Computed values

1. ZnTe(001) covered by PtSi: r²SCAN with HSE06 band edges (remark: this method failed a lab check: a barrier's change between two contacts on one III–V crystal; this method failed a lab check: a barrier's change between two nitrides or other such compounds on Si or Ge) Schottky barrier Φn 0.93 eV, Schottky barrier Φp 1.03 eV
2. Al(001) in contact with SnO2(110): r²SCAN+rVV10 with HSE06 band edges Schottky barrier Φn -0.56 eV
3. α-Ga2O3(0001) covered by YCu2: r²SCAN with HSE06 band edges (remark: this method failed its lab check) Schottky barrier Φn 0.32 eV, Schottky barrier Φp 4.31 eV
4. Cr on GaN(10-10): r²SCAN with HSE06 band edges (remark: this method failed its lab check) Schottky barrier Φn 0.87 eV, Schottky barrier Φp 2.28 eV [experiment: Cr on GaN: Schottky barrier for electrons = 0.27 eV (298 K, recessed anode on AlGaN/GaN diode, metal contacts GaN channel sidewall, I-V)]
5. HoHg(100) [Pm-3m]/InN(10-10) [P6_3mc]: r²SCAN+rVV10 with HSE06 band edges (remark: this method failed a lab check: a barrier's change between two metals on one substrate; 4f levels left out) Schottky barrier Φn -1.16 eV, Schottky barrier Φp 1.85 eV
6. LaNi2(100) [Fd-3m]/AlN(11-20) [P6_3mc]: r²SCAN+rVV10 with HSE06 band edges (remark: this method failed a lab check: a barrier's change between two metals on one substrate) Schottky barrier Φn 2.57 eV, Schottky barrier Φp 3.08 eV
7. AlN(0001) covered by WC: r²SCAN with HSE06 band edges (remark: this method failed its lab check) Schottky barrier Φn 2.61 eV, Schottky barrier Φp 2.99 eV
8. NiTe2/GeSe monolayer contact: r²SCAN+rVV10 with HSE06 band edges (remark: this method failed a lab check: a barrier's change between two contacts, against spectra) Schottky barrier Φn 1.21 eV, Schottky barrier Φp 0.66 eV
9. Ni(001) in contact with CaF2(110): r²SCAN+rVV10 with HSE06 band edges Schottky barrier Φn 4.07 eV
10. I4/mmm TiGa3(001) on Fm-3m CaF2(110): r²SCAN+rVV10 with HSE06 band edges (remark: this method failed a lab check: a barrier's change between two metals on one substrate) Schottky barrier Φn 2.42 eV, Schottky barrier Φp 7.08 eV
11. Si(100) covered by NiZn: r²SCAN with HSE06 band edges (remark: this method failed its lab check) Schottky barrier Φn 0.55 eV, Schottky barrier Φp 0.57 eV
12. P63/mcm Zr5Al3C(0001) on Cmm2 V2MoO8(010): r²SCAN+rVV10 with HSE06 band edges (remark: this method failed a lab check: a barrier's change between two metals on one substrate) Schottky barrier Φn -0.19 eV, Schottky barrier Φp 2.14 eV
13. Co(0001) on MoO3(100) (molybdite structure): r²SCAN+rVV10 with HSE06 band edges Schottky barrier Φn 0.37 eV
14. BAs(001) covered by PdGa5: r²SCAN with HSE06 band edges (remark: this method failed its lab check) Schottky barrier Φn 1.39 eV, Schottky barrier Φp 0.37 eV
15. TiGe2(111) [Fddd]/Sc2Te3(001) [Fddd]: r²SCAN+rVV10 with HSE06 band edges (remark: this method failed a lab check: a barrier's change between two metals on one substrate) Schottky barrier Φn 0.19 eV, Schottky barrier Φp 0.14 eV
16. Cu15Si4(110) [I-43d]/ScF3(110) [Pm-3m]: r²SCAN+rVV10 with HSE06 band edges (remark: this method failed a lab check: a barrier's change between two metals on one substrate) Schottky barrier Φn 2.18 eV, Schottky barrier Φp 6.62 eV
17. BeTe(001) covered by Y3Au2: r²SCAN with HSE06 band edges (remark: this method failed its lab check) Schottky barrier Φn 0.98 eV, Schottky barrier Φp 1.43 eV
18. N in place of Ge or Si at the interface of Ti5Si3(0001) on Si0.5Ge0.5(111), 1.88×10¹⁴ per cm²: HSE06 (remark: another sort of site lies lower; a lone dopant may differ; an idealized interface; the same calculation in r2SCAN failed its lab check) barrier height for electrons (ΦB,n) 0.52 eV, barrier height for hole injection from the contact 0.40 eV
19. SiGe(100) covered by LaRu2: r²SCAN with HSE06 band edges (remark: this method failed its lab check) Schottky barrier Φn 0.57 eV, Schottky barrier Φp 0.46 eV
20. TiH2 on 3C-SiC(110): r²SCAN with HSE06 band edges (remark: this method failed its lab check) Schottky barrier Φn 0.09 eV, Schottky barrier Φp 2.13 eV
21. RhTe2/WS2 monolayer contact: r²SCAN+rVV10 with HSE06 band edges (remark: this method failed a lab check: a barrier's change between two contacts, against spectra) Schottky barrier Φn 1.069 eV, Schottky barrier Φp 0.997 eV
22. Si(100) covered by YSi, with Pt segregated at the interface: r²SCAN with HSE06 band edges (remark: this method failed its lab check) Schottky barrier Φn 0.46 eV, Schottky barrier Φp 0.66 eV
23. LaS(100) [Fm-3m]/CdSe(10-10) [P6_3mc]: r²SCAN+rVV10 with HSE06 band edges (remark: this method failed a lab check: a barrier's change between two metals on one substrate) Schottky barrier Φn -0.25 eV, Schottky barrier Φp 1.71 eV
24. MnAlGe on β-Ga2O3(100): r²SCAN with HSE06 band edges (remark: this method failed its lab check) Schottky barrier Φn 0.06 eV, Schottky barrier Φp 4.12 eV
25. Ge(110) covered by CoSi: r²SCAN with HSE06 band edges Schottky barrier Φn 0.66 eV, Schottky barrier Φp 0.00 eV
26. CdS(10-10) covered by TiCr2: r²SCAN with HSE06 band edges (remark: this method failed its lab check) Schottky barrier Φn 0.31 eV, Schottky barrier Φp 1.85 eV
27. PdTe2/PtSe2 monolayer contact: r²SCAN+rVV10 with HSE06 band edges (remark: this method failed a lab check: a barrier's change between two contacts, against spectra) Schottky barrier Φn 0.751 eV, Schottky barrier Φp 0.991 eV
28. MnPt(110) [P4/mmm]/RbDyS2(0001) [R-3m]: r²SCAN+rVV10 with HSE06 band edges (remark: this method failed a lab check: a barrier's change between two metals on one substrate; 4f levels left out) Schottky barrier Φn 2.86 eV, Schottky barrier Φp 0.28 eV
29. Nb4AlC3(0001) [P6_3/mmc]/InGaP2(112) [P-4m2] [zincblende (110)]: r²SCAN+rVV10 with HSE06 band edges (remark: this method failed a lab check: a barrier's change between two metals on one substrate) Schottky barrier Φn 0.65 eV, Schottky barrier Φp 1.13 eV
30. amorphous Mg2Sc2O5 on monolayer WS2: r²SCAN with hybrid band edges (remark: a learned potential made the glass; this method failed its lab check) conduction band discontinuity ΔEc (positive if higher in Mg2Sc2O5) 2.546 eV, valence band discontinuity ΔEv (positive if higher in WS2) 1.136 eV
31. Ru(0001) in contact with Ta3N5(011): r²SCAN+rVV10 with HSE06 band edges Schottky barrier Φn 0.38 eV
32. W(110) on NaCl(001) (rock salt structure): r²SCAN+rVV10 with HSE06 band edges Schottky barrier Φn 2.67 eV